RbNa$_2$H$_3$ in Immm (-0.75% [001] uniaxial strain) was studied in DFT-PBEsol, where its softest optical mode frequency at q = 0 (negative if unstable) equals 74.61 cm-1.
Within DFT-PBEsol, Ga4NP2Bi in Pmm2 is found to have a softest optical mode frequency at q = 0 (negative if unstable) of 38.20 cm-1.
Ba$_2$LuAgO$_4$ in P4/mmm was studied in DFT-HSE06, where its enthalpy of formation equals -2.52 eV atom⁻¹.
Within DFT-HSE06, ordered CdS$_{0.4}$Se$_{0.2}$Te$_{0.4}$ in R3m is found to have an atomic volume of 29.9 A^3/atom.